First-principles data

With DFT (PBEsol), we obtain for InP (indium(III) phosphide) [F-43m, #216] (under uniaxial strain perpendicular to (100), in-plane lattice parameters fixed) a true tensile stress (at 18% tensile strain) of 13.3 GPa, a true tensile stress (at 21% tensile strain) of 14.7 GPa, a true tensile stress (at 24% tensile strain) of 15.9 GPa, a true tensile stress (at 27% tensile strain) of 16.8 GPa, a true tensile stress (at 30% tensile strain) of 17.5 GPa and a true tensile stress (at 33% tensile strain) of 17.9 GPa.

Calculations on TiN (titanium mononitride) [Fm-3m, #225] (under uniaxial tension along [211], all other stress components relaxed) with r2SCAN meta-GGA yield a true tensile stress (at 1% tensile strain) of 4.76 GPa, a true tensile stress (at 2.5% tensile strain) of 11.5 GPa, a true tensile stress (at 5% tensile strain) of 21.4 GPa, a true tensile stress (at 7.5% tensile strain) of 29.7 GPa, a true tensile stress (at 10% tensile strain) of 36.1 GPa and a true tensile stress (at 12.5% tensile strain) of 40.0 GPa.